{"compound": "hydrolytic Si–C scission aided by NH₃(aq) in the Si(OH)₂F-CH₃ cluster representing a low-k SiCOH dielectric", "system": "3 additional explicit H₂O, etchant at 1 mol L⁻¹, associative reaction path", "method": "LC-ωPBE-D3(BJ)/SMD//B3LYP-D4", "remark": "this method missed its lab check", "Gibbs energy barrier at 25 °C (largest rise from the reactants or any minimum reached first) [kJ/mol]": 157.3, "log10 of the Eyring rate per bond in s⁻¹ (25 °C, 1 mol/L of etchant)": -14.8}